Computed values

With PET-OMAD-S (machine-learned potential), we obtain for a S$_{Se}$ center (site 4 of 6) in monoclinic Cu$_3$GaAl$_2$Se$_6$ (space group C2) (1 in 12) a ΔE$_{sub}$ of -0.37 eV.

Calculations on a Br$_{B}$ center in monoclinic WB (space group C2/c) (1 in 14) with PBEsol yield a ΔE$_{sub}$ of 8.66 eV.

With optB88-vdW, we obtain for an In$_{V}$ center in A15 V$_3$Pd (1 in 24) (remark: doubtful: it includes the strain energy of another functional's geometry) a ΔE$_{sub}$ of 0.50 eV.

With r2SCAN, we obtain for a Ni$_{Co}$ center in rhombohedral CoCuF$_6$ (space group R$\bar{3}$) (1 in 4) (remark: doubtful: the reference from which the result counts may be unsound) a ΔE$_{sub}$ of 0.23 eV.

With MACE-MPA-0 (machine-learned potential), we obtain for a Cd$_{Sn}$ center in trigonal NiAuSnSb (space group P3m1) (1 in 9) a ΔE$_{sub}$ of 0.29 eV.

With PBEsol, we obtain for a Sn$_{Al}$ center (next to 6 Ni) in trigonal Pt$_2$Ni$_2$Cu$_2$Al$_9$ (space group P$\bar{3}$m1) (1 in 27) a ΔE$_{sub}$ of 0.89 eV.

With HSE06, we obtain for a Br$_{Te}$ center (next to 2 Be and 2 Zn) in tetragonal BeZn$_3$Te$_4$ (space group P$\bar{4}$m2) (1 in 16) (remark: doubtful: it includes the strain energy of another functional's geometry) a ΔE$_{sub}$ of 1.67 eV.

With BLYP, we obtain for an I$_{Se}$ center in tetragonal BeZnSe$_2$ (space group P$\bar{4}$m2) (1 in 16) (remark: doubtful: it includes the strain energy of another functional's geometry) a ΔE$_{sub}$ of 2.96 eV.

Calculations on a Ge$_{In}$ center in famatinite-type InGa$_3$P$_4$ (space group I$\bar{4}$2m) (1 in 4) with PBEsol yield a ΔE$_{sub}$ of 1.03 eV.

With MS0, we obtain for a P$_{O}$ center (site 1 of 2) in rhombohedral Mg$_2$ScNbO$_6$ (space group R3) (1 in 24) (remark: doubtful: it includes the strain energy of another functional's geometry) a ΔE$_{sub}$ of 8.07 eV.

Calculations on an O$_{N}$ center in rock-salt ZrN (space group Fm$\bar{3}$m) (1 in 16) with r2SCAN yield a ΔE$_{sub}$ of -1.46 eV.

With HSE06, we obtain for a Bi$_{Te}$ center (site 1 of 2) in rhombohedral CsLaTe$_2$ (space group R3m) (1 in 14) (remark: doubtful: it includes the strain energy of another functional's geometry) a ΔE$_{sub}$ of 2.82 eV.

With r2SCAN, we obtain for Pt substituting for Pd (site 1 of 2) in Hf5Pd3 (space group P4/mmm) (1 in 12) a ΔE$_{sub}$ of -0.93 eV.

Calculations on a Hf$_{Ti}$ center in tetragonal Rb$_2$Cu$_2$TiS$_4$ (space group P4$_2$/mcm) (1 in 4) with TM (remark: doubtful: it includes the strain energy of another functional's geometry) yield a ΔE$_{sub}$ of -0.03 eV.

With r2SCAN+D3(BJ), we obtain for a Si$_{Ga}$ center (site 2 of 7) in monoclinic InGa$_7$P$_5$As$_3$ (space group Pm) (1 in 28) (remark: doubtful) a ΔE$_{sub}$ of 1.58 eV.

With HSE06, we obtain for Mo substituting for Ta (site 2 of 2) in Ti3Ta2NbRu6 (space group P4mm) (1 in 4) (remark: doubtful: it includes the strain energy of another functional's geometry) a ΔE$_{sub}$ of 1.59 eV.